| Formula | Space group | Case | Theory | Remark | ω_max(Γ) [cm^-1] |
|---|---|---|---|---|---|
| Fe4Ir | I4/m | +2% uniaxial strain along [110] | SevenNet-0 (machine-learned potential) | without LO-TO splitting | 304 |
| ordered ZnSiP0.5As1.5 | C2, #5 | +3% biaxial strain in the (001) plane | DFT (r2SCAN) | without LO-TO splitting | 420 |
| Co3ZnAl2 | P4/mmm | - | HSE12 | without LO-TO splitting | 432 |
| ZnGePAs | R3m, #160 | at 2 GPa | DFT (LDA) | without LO-TO splitting | 384 |
| Ca3Sn2Cu2As4 | P-3m1, #164 | - | PET-OMAD-S (machine-learned potential) | without LO-TO splitting | 236 |
| ScO2 | C2/m, #12 | - | BLYP | without LO-TO splitting | 842 |
| MgHg2S3 | Immm, #71 | on the lattice of MgCd2S3 | DFT (r2SCAN) | without LO-TO splitting | 253 |
| Mg2Y | Fd-3m, #227 | - | DFT (r2SCAN) | without LO-TO splitting | 340 |